Calculated properties

triclinic vanadium disulfide (No. 1) by r2SCAN+U+rVV10 -> density 3.41 g/cm³, states at Fermi level 0.14 per eV per atom
cubic Ag3Hg4Sc (110) surface (No. 229), sites: 1 by RPA, on RPBE's structures (remark: relaxed again to a volume 9% larger than its try's) -> adsorption energy of H in the RPA -0.02 eV
rhombohedral CuLaNa2Si5Sr3Zn4 (No. 160) by r2SCAN+rVV10 -> volume 22 Å³/atom
Ni3Ru2Al6 (Immm) by r²SCAN -> shear modulus 107 GPa, Young's modulus 265 GPa
rhombohedral BiSbSe3 (No. 160) by HSE06 with spin-orbit coupling -> excess of the least direct gap over the band gap by HSE06 with spin-orbit coupling 0.00 eV, narrowing of HSE06's band gap by spin-orbit coupling 0.43 eV
rhombohedral InLa2N2Sb (No. 160) by HSE -> magnetic moment 0.0 μB/atom
tetragonal As2Rh2Tl (No. 139) by r²SCAN -> shear modulus 25 GPa, Young's modulus 65 GPa
orthorhombic Mo2N4Zr (No. 60) by r²SCAN -> density 7.12 g/cm³, energy above competing phases -150 meV/atom, cohesive energy 6.28 eV/atom
cubic ordered ScHf0.75Zr0.25Fe4 (100) surface (No. 215) by r²SCAN -> surface energy 2.4 J/m2
PbLa2TeO8 (P-1) by r²SCAN -> magnetic moment 0.0 μB/atom
tetragonal F8H2K4Zn3 (001) surface (No. 139) by r²SCAN -> surface energy 0.1 J/m2
orthorhombic BaCu2La3N4 (No. 38) by r²SCAN -> shear modulus 47 GPa, Young's modulus 122 GPa
cubic Ce4Ge6Tc7 (No. 229) by GGA-PBEsol -> magnetic moment 0.0 μB/atom
hexagonal HoIrSb (No. 189) by r²SCAN -> volume 21 Å³/atom
NiCuAl2 (Fm-3m), interstitial H by r²SCAN -> binding energy of one added H atom -1.02 eV, volume that one added H atom takes up 3.5 Å³, change of the cell's net moment with one H atom added 0.00 μB
tetragonal Ba16Mo8O48PdY7 (No. 139) by r2SCAN+U -> largest atomic moment 0.54 μB, magnetisation 0.07 T, lead of parallel spins over the best other order 1 meV per magnetic atom